DFT results

Si on W sites at the (211) twin boundary in C11b WSi2, W-site substitution 1.1 Å off the boundary plane, one antisite per 0.85 nm² of boundary by r²SCAN (remark: not checked against measurements) -> energy of the segregated solute minus that of the solute on a substitutional site in bulk WSi2 -2.37 eV